Simulation summary

## NbReO$_{2}$(PO$_{4}$)$_{2}$ (space group P$\bar{1}$)
r2SCAN meta-GGA results
shear modulus: 57 GPa
Young's modulus: 138 GPa

## beryllium silicate (space group Imma)
r2SCAN meta-GGA results
shear modulus: 172 GPa
Young's modulus: 417 GPa
experiment: Be2SiO4 (phenacite, R-3): shear modulus = 98.9 GPa (single crystal, 298 K, isotropic average)

## Tl$_{2}$PbHgF$_{6}$ (space group R3)
r²SCAN+rVV10 results
shear modulus: 9 GPa
Young's modulus: 26 GPa

## MgTiV$_{2}$N$_{4}$ (space group Pnnm)
r2SCAN meta-GGA results
shear modulus: 217 GPa
Young's modulus: 521 GPa

## NaIrGe$_{4}$ (space group I4/mcm)
r2SCAN meta-GGA results
shear modulus: 33 GPa
Young's modulus: 79 GPa

## K4CuAuBi2 (space group C2/m)
r²SCAN+rVV10 results
shear modulus: 8 GPa
Young's modulus: 22 GPa

## Na$_{3}$BiO$_{4}$ (space group C2/m)
r2SCAN meta-GGA results
shear modulus: 48 GPa
Young's modulus: 118 GPa

## EuIrSi (space group Pnma)
r2SCAN meta-GGA results
shear modulus: 52 GPa
Young's modulus: 136 GPa

## LaAgAu (space group Pnma)
r2SCAN meta-GGA results
shear modulus: 12 GPa
Young's modulus: 35 GPa

## In$_{2}$TeS (space group Cm)
r²SCAN+rVV10 results
shear modulus: 12.7 GPa
Young's modulus: 32.3 GPa

## NaBaAg$_{2}$Te$_{4}$ (space group P4mm)
r²SCAN+rVV10 results
shear modulus: 15 GPa
Young's modulus: 39 GPa

## Eu$_{4}$As$_{2}$O (space group I4/mmm)
r2SCAN meta-GGA results
shear modulus: 35 GPa
Young's modulus: 87 GPa

## cadmium fluoride (space group P$\bar{3}$m1)
r²SCAN+rVV10 results
shear modulus: 19 GPa
Young's modulus: 49 GPa
experiment: CdF2 (fluorite, Fm-3m): shear modulus = 32.62 GPa (295 K, Hill average of single-crystal constants, ultrasonic pulse)

## chalcopyrite copper aluminum disulfide (space group I$\bar{4}$2d)
r²SCAN+rVV10 results
shear modulus: 38 GPa
Young's modulus: 100 GPa

## BaSc2OF6 (space group Pm)
r2SCAN meta-GGA results
shear modulus: 41 GPa
Young's modulus: 109 GPa

## Zr2BAs (space group R-3m)
r2SCAN meta-GGA results
shear modulus: 83 GPa
Young's modulus: 209 GPa

## Li$_{3}$NO$_{4}$ (space group Pmn2$_{1}$)
r2SCAN meta-GGA results
shear modulus: 44.5 GPa
Young's modulus: 113 GPa

## TaIrSi (space group Pnma)
DFT (PBE) results
shear modulus: 125.9 GPa
Young's modulus: 325 GPa

## NaPaN2 (space group I41/amd), no spin
r2SCAN meta-GGA results
shear modulus: 58 GPa
Young's modulus: 154 GPa

## Cr3Os (space group Pm-3n)
DFT (PBE) results
shear modulus: 110 GPa
Young's modulus: 293 GPa

## Ni3In4Ga (space group R-3m)
r2SCAN meta-GGA results
shear modulus: 48 GPa
Young's modulus: 125 GPa

## LuWOs$_{2}$ (space group Pm$\bar{3}$m)
r2SCAN meta-GGA results
shear modulus: 65 GPa
Young's modulus: 179 GPa

## SrBeSi (space group P6$_{3}$/mmc)
r2SCAN meta-GGA results
shear modulus: 50 GPa
Young's modulus: 118 GPa

## Eu$_{2}$RuRh$_{4}$B$_{4}$ (space group Fmmm)
r2SCAN meta-GGA results
shear modulus: 92 GPa
Young's modulus: 236 GPa